DFT results

PBEsol run on α-cristobalite SiO2(101) with 4.9 single silanols per nm², band of the Mo-Cl stretch of Cl bonded to Mo (one mode per cell) at the reacting site before the step O-MoCl3(OH)* + H2O → O-MoCl2(OH)2* + HCl (earlier: MoCl5 binds at O-H and loses Cl as HCl, then H2O replaces the grafted group's Cl with OH, releasing HCl), 1.6 nm² cell (remark: not checked against measurements; less sure, as it couples to atoms that were held) finished: out-of-plane IR intensity per cell = 41 km/mol